At the r2SCAN meta-GGA level, an O atom (bonded to 1 In, 1 Ga and 1 Zn; to 1 In, 1 Ga and 2 Zn without the defect; 2.67 Å from the defect) at an O vacancy holding one H (charge -1; as H on metal; the missing O was bonded to 1 In, 1 Ga and 2 Zn; nearest metals Zn at 1.6 Å, Zn at 1.8 Å, Ga at 2.2 Å, In at 2.3 Å and Zn at 2.6 Å) in In-Ga-Zn oxide (amorphous, 1:3:6 metal atomic ratio) (remark: not checked against measurements; a learned potential made the glass; it may ionize in a larger cell; metals trap two of the electrons, and in HSE06 such forms are almost never as stable as charge +1; without the cell's charged background, about 0.2 eV higher per unit of positive charge; with the core hole its sign may differ) shows an initial-state O 1s binding-energy shift (relative to its element's mean in the defect-free film) of -0.31 eV and an initial-state O 1s binding-energy shift (relative to the same atom without the defect) of -0.16 eV.
According to r2SCAN meta-GGA, an O atom (bonded to 2 Ga and 1 Zn; 3.46 Å from the defect) at an O vacancy (charge +2; the missing O was bonded to 3 Ga; nearest metals Ga at 2.3 Å, Ga at 2.4 Å, Ga at 2.7 Å, Zn at 2.9 Å and Ga at 3.1 Å) in non-crystalline Ga-Zn oxide of metal composition Ga:Zn = 2:1 (remark: not checked against measurements; a learned potential made the glass; includes a lasting rearrangement of the glass; without the cell's charged background, about 0.2 eV higher per unit of positive charge; with the core hole its sign may differ) has an initial-state O 1s binding-energy shift (relative to its element's mean in the defect-free film) of 0.48 eV and an initial-state O 1s binding-energy shift (relative to the same atom without the defect) of 0.45 eV.
According to r2SCAN meta-GGA, an O atom (bonded to 1 In and 2 Ga; 3.77 Å from the defect) at interstitial H (charge -1; as H on metal; nearest metals In at 1.8 Å, In at 2.0 Å, Ga at 2.7 Å, In at 3.5 Å and In at 3.6 Å) in amorphous In-Ga oxide (In:Ga = 2:1) (remark: not checked against measurements; a learned potential made the glass; usually not the lowest form at this charge; includes a lasting rearrangement of the glass; without the cell's charged background, about 0.2 eV higher per unit of positive charge; with the core hole its sign may differ) has an initial-state O 1s binding-energy shift (relative to its element's mean in the defect-free film) of 0.02 eV and an initial-state O 1s binding-energy shift (relative to the same atom without the defect) of -0.01 eV.
According to r2SCAN meta-GGA, an O atom (bonded to 2 In and 2 Zn; 2.92 Å from the defect) at an O vacancy (charge +2; the missing O was bonded to 4 In; nearest metals In at 2.4 Å, In at 2.4 Å, In at 2.7 Å, In at 2.9 Å and Zn at 3.6 Å) in non-crystalline In-Zn oxide of metal composition In:Zn = 2:1 (remark: not checked against measurements; a learned potential made the glass; without the cell's charged background, about 0.2 eV higher per unit of positive charge; with the core hole its sign may differ) has an initial-state O 1s binding-energy shift (relative to its element's mean in the defect-free film) of -0.05 eV and an initial-state O 1s binding-energy shift (relative to the same atom without the defect) of 0.16 eV.
According to r2SCAN meta-GGA, an O atom (bonded to 1 In, 2 Ga and 1 Zn; to 2 Ga and 1 Zn without the defect; 3.25 Å from the defect) at an O vacancy (charge +2; the missing O was bonded to 2 In, 1 Ga and 1 Zn; nearest metals In at 2.3 Å, In at 2.6 Å, Zn at 2.7 Å, Ga at 2.7 Å and In at 3.4 Å) in In-Ga-Zn oxide (amorphous, 2:3:1 metal atomic ratio) (remark: not checked against measurements; a learned potential made the glass; without the cell's charged background, about 0.2 eV higher per unit of positive charge; with the core hole its sign may differ) has an initial-state O 1s binding-energy shift (relative to its element's mean in the defect-free film) of 0.43 eV and an initial-state O 1s binding-energy shift (relative to the same atom without the defect) of 0.64 eV.
At the r2SCAN meta-GGA level, an O atom (bonded to 2 Ga and 2 Zn; 2.93 Å from the defect) at interstitial H (charge +1; as a hydroxyl; nearest metals Zn at 2.5 Å, Ga at 2.5 Å, Ga at 2.6 Å, Zn at 2.6 Å and Ga at 2.7 Å) in In-Ga-Zn oxide (amorphous, 1:4:1 metal atomic ratio) (remark: not checked against measurements; a learned potential made the glass; without the cell's charged background, about 0.2 eV higher per unit of positive charge; with the core hole its sign may differ) shows an initial-state O 1s binding-energy shift (relative to its element's mean in the defect-free film) of -0.03 eV and an initial-state O 1s binding-energy shift (relative to the same atom without the defect) of -0.24 eV.
According to r2SCAN meta-GGA, an O atom (bonded to 4 Zn; 3.96 Å from the defect) at an O vacancy (charge +2; the missing O was bonded to 4 Zn; nearest metals Zn at 1.8 Å, Zn at 2.1 Å, Zn at 2.4 Å, Zn at 2.5 Å and Ga at 3.0 Å) in amorphous Ga-Zn oxide (Ga:Zn = 1:1) (remark: not checked against measurements; a learned potential made the glass; without the cell's charged background, about 0.2 eV higher per unit of positive charge; with the core hole its sign may differ) has an initial-state O 1s binding-energy shift (relative to its element's mean in the defect-free film) of -0.16 eV and an initial-state O 1s binding-energy shift (relative to the same atom without the defect) of -0.01 eV.
According to r2SCAN meta-GGA, an O atom (bonded to 1 Ga and 2 Zn; 3.00 Å from the defect) at an O vacancy holding one H (charge -1; as H on metal; the missing O was bonded to 1 Ga and 3 Zn; nearest metals Zn at 1.6 Å, Zn at 2.2 Å, Zn at 2.2 Å, Ga at 2.3 Å and Zn at 3.3 Å) in amorphous Ga-Zn oxide (Ga:Zn = 1:5) (remark: not checked against measurements; a learned potential made the glass; it may ionize in a larger cell; metals trap two of the electrons, and in HSE06 such forms are almost never as stable as charge +1; without the cell's charged background, about 0.2 eV higher per unit of positive charge; with the core hole its sign may differ) has an initial-state O 1s binding-energy shift (relative to its element's mean in the defect-free film) of -0.61 eV and an initial-state O 1s binding-energy shift (relative to the same atom without the defect) of 0.25 eV.
According to r2SCAN meta-GGA, an O atom (bonded to 2 In, 1 Ga and 1 Zn; to 2 In and 1 Ga without the defect; 2.48 Å from the defect) at an O vacancy holding two H (charge 0; as two H on metals; the missing O was bonded to 1 In, 1 Ga and 1 Zn; nearest metals Ga at 1.7 Å, Zn at 2.1 Å, In at 2.2 Å, Zn at 3.4 Å and Ga at 3.5 Å) in In-Ga-Zn oxide (amorphous, 2:1:2 metal atomic ratio) (remark: not checked against measurements; a learned potential made the glass; with the core hole its sign may differ) has an initial-state O 1s binding-energy shift (relative to its element's mean in the defect-free film) of 0.24 eV and an initial-state O 1s binding-energy shift (relative to the same atom without the defect) of -0.10 eV.
At the r2SCAN meta-GGA level, an O atom (bonded to 3 Ga; 3.37 Å from the defect) at interstitial H (charge -1; as a hydroxyl; nearest metals Ga at 2.5 Å, In at 2.7 Å, Ga at 2.7 Å, Ga at 2.9 Å and Ga at 2.9 Å) in non-crystalline In-Ga oxide of metal composition In:Ga = 1:5 (remark: not checked against measurements; a learned potential made the glass; metals trap two of the electrons, and in HSE06 such forms are almost never as stable as charge +1; without the cell's charged background, about 0.2 eV higher per unit of positive charge; with the core hole its sign may differ) shows an initial-state O 1s binding-energy shift (relative to its element's mean in the defect-free film) of 0.64 eV and an initial-state O 1s binding-energy shift (relative to the same atom without the defect) of 0.04 eV.
At the r2SCAN meta-GGA level, an O atom (bonded to 3 In; 3.05 Å from the defect) at an O vacancy holding one H (charge +1; as H on metal; the missing O was bonded to 4 In; nearest metals In at 2.0 Å, In at 2.1 Å, In at 2.2 Å, In at 2.9 Å and In at 3.5 Å) in amorphous In2O3 (remark: not checked against measurements; a learned potential made the glass; without the cell's charged background, about 0.2 eV higher per unit of positive charge; with the core hole its sign may differ) shows an initial-state O 1s binding-energy shift (relative to its element's mean in the defect-free film) of -0.24 eV and an initial-state O 1s binding-energy shift (relative to the same atom without the defect) of -0.06 eV.
According to r2SCAN meta-GGA, an O atom (bonded to 3 In; to 3 In and 1 Zn without the defect; 2.33 Å from the defect) at an O vacancy (charge +2; the missing O was bonded to 4 In; nearest metals In at 1.7 Å, In at 2.5 Å, In at 2.7 Å, In at 2.7 Å and Zn at 3.5 Å) in non-crystalline In-Zn oxide of metal composition In:Zn = 1:1 (remark: not checked against measurements; a learned potential made the glass; the structure isn't a minimum in HSE06; without the cell's charged background, about 0.2 eV higher per unit of positive charge; with the core hole its sign may differ) has an initial-state O 1s binding-energy shift (relative to its element's mean in the defect-free film) of 0.12 eV and an initial-state O 1s binding-energy shift (relative to the same atom without the defect) of -0.31 eV.
At the r2SCAN meta-GGA level, an O atom (bonded to 3 In and 1 Zn; 3.13 Å from the defect) at an O vacancy with one H 2.7 Å away (charge -1; as H on metal; the missing O was bonded to 2 In and 1 Ga; the metals nearest to the vacant site are In at 1.5 Å, Ga at 1.7 Å, In at 2.9 Å, Zn at 3.2 Å and In at 3.3 Å) in In-Ga-Zn oxide (amorphous, 3:1:1 metal atomic ratio) (remark: not checked against measurements; a learned potential made the glass; metals trap two of the electrons, and in HSE06 such forms are almost never as stable as charge +1; includes a lasting rearrangement of the glass; without the cell's charged background, about 0.2 eV higher per unit of positive charge; with the core hole its sign may differ) shows an initial-state O 1s binding-energy shift (relative to its element's mean in the defect-free film) of 0.12 eV and an initial-state O 1s binding-energy shift (relative to the same atom without the defect) of 0.17 eV.
According to r2SCAN meta-GGA, an O atom (bonded to 2 Ga and 1 Zn; 3.97 Å from the defect) at interstitial H (charge -1; as a hydroxyl; nearest metals Ga at 2.4 Å, Ga at 2.5 Å, In at 3.1 Å, Ga at 3.3 Å and Ga at 3.3 Å) in In-Ga-Zn oxide (amorphous, 1:2:1 metal atomic ratio) (remark: not checked against measurements; a learned potential made the glass; metals trap two of the electrons, and in HSE06 such forms are almost never as stable as charge +1; includes a lasting rearrangement of the glass; without the cell's charged background, about 0.2 eV higher per unit of positive charge; with the core hole its sign may differ) has an initial-state O 1s binding-energy shift (relative to its element's mean in the defect-free film) of -0.16 eV and an initial-state O 1s binding-energy shift (relative to the same atom without the defect) of -0.02 eV.
According to r2SCAN meta-GGA, an O atom (bonded to 2 In and 1 Ga; 3.75 Å from the defect) at interstitial H (charge -1; as H on metal; nearest metals In at 1.8 Å, In at 1.9 Å, Ga at 2.6 Å, Ga at 3.0 Å and Ga at 3.1 Å) in amorphous In-Ga oxide (In:Ga = 1:2) (remark: not checked against measurements; a learned potential made the glass; usually not the lowest form at this charge; includes a lasting rearrangement of the glass; without the cell's charged background, about 0.2 eV higher per unit of positive charge; with the core hole its sign may differ) has an initial-state O 1s binding-energy shift (relative to its element's mean in the defect-free film) of 0.00 eV and an initial-state O 1s binding-energy shift (relative to the same atom without the defect) of 0.10 eV.
At the r2SCAN meta-GGA level, an O atom (bonded to 3 Ga; 3.71 Å from the defect) at interstitial H (charge -1; as a hydroxyl; nearest metals Ga at 2.5 Å, Ga at 2.5 Å, Ga at 2.7 Å, Ga at 3.2 Å and Ga at 3.2 Å) in amorphous Ga2O3 (remark: not checked against measurements; a learned potential made the glass; metals trap two of the electrons; without the cell's charged background, about 0.2 eV higher per unit of positive charge; with the core hole its sign may differ) shows an initial-state O 1s binding-energy shift (relative to its element's mean in the defect-free film) of 0.00 eV and an initial-state O 1s binding-energy shift (relative to the same atom without the defect) of -0.05 eV.